Calculated properties

Calculations on monoclinic strontium dicarbide with MACE-MPA-0 (machine-learned potential) yield a compression modulus of 54 GPa.
With PET-MAD-S 1.6+D3(BJ) (machine-learned potential), we obtain for Sc5GaN6 (C2/m) a compression modulus of 209 GPa.
Calculations on Ag (elemental silver) (Fm-3m) with GGA-PBE yield a compression modulus of 93 GPa. Experimentally, it has a bulk modulus of 100 GPa (fcc).
With GGA-PBEsol, we obtain for InAl2P2As (I-4m2) (on the lattice of InGa2P2As) a compression modulus of 77 GPa.
With MACE-MPA-0 (machine-learned potential), we obtain for L12 Ni3Fe (Pm-3m) (on the lattice of Ni3Al) a compression modulus of 199 GPa.
Calculations on ZrTi2Nb2N5 (R3m) with PET-OMat-S (machine-learned potential) yield a compression modulus of 267 GPa.
Calculations on Hg (elemental mercury) (R-3m) with PET-MAD-S 1.6 (machine-learned potential) yield a compression modulus of 25 GPa. Measurements on Hg (solid, R-3m) find a bulk modulus of 38 GPa.
Calculations on NaLaIrO4 (I4mm) with SevenNet-l3i5 (machine-learned potential) yield a compression modulus of 128 GPa.
Calculations on MnPtGe (P42/mmc) with MACE-MPA-0 (machine-learned potential) yield a compression modulus of 121 GPa.
With GGA-PBEsol, we obtain for TiMoC2 (P4/mmm) (on the lattice of TiZrC2) a compression modulus of 169 GPa.
With PET-MAD-S 1.6 (machine-learned potential), we obtain for ordered Ga0.5Al0.5As (P3m1) a compression modulus of 67 GPa.
With SevenNet-l3i5 (machine-learned potential), we obtain for Hf2GeSiO8 (Pmmm) a compression modulus of 229 GPa.
With PET-MAD-S 1.6 (machine-learned potential), we obtain for Y2In3N5 (Immm) a compression modulus of 161 GPa.
Calculations on TlPbI3 (thallium lead iodide) (Pm-3m) with MS2 yield a compression modulus of 18 GPa.
Calculations on Hf4In2CN (P-3m1) with PET-OMat-S (machine-learned potential) yield a compression modulus of 133 GPa.
Calculations on rock-salt indium(III) antimonide (Fm-3m) with GGA-PBEsol yield a compression modulus of 57 GPa. As measured, InSb (zincblende, F-43m) has a bulk modulus of 47 GPa.